At the RPBE//rev-vdW-DF2 level, Ru(PhEt)(chd) adsorbed on Ru(10-15) precovered with 5.9 CO per nm² (1.69 nm² cell, PhEt: ethylbenzene, chd: 1,3-cyclohexadiene) (remark: the same calculation in rev-vdW-DF2 missed its lab check on clean surfaces; a bond is so stretched that an adsorbate may be little more than its pieces; an adsorbate's ring lies on the surface, and has nearly left its metal; an adsorbed state may be short-lived) shows an E_ads − E_ads(clean surface), positive if weaker of 2.97 eV. At the RPBE//rev-vdW-DF2 level, CH3CHOH(ads) on PhEt/Mo(110) (PhEt coverage 1.7 nm⁻²) (1.75 nm² cell, PhEt: ethylbenzene) (remark: the same calculation in rev-vdW-DF2 missed its lab check on clean surfaces; the search may have missed a lower arrangement of the layer; the clean surface's cell may differ in width) shows an E_ads − E_ads(clean surface), positive if weaker of 0.58 eV.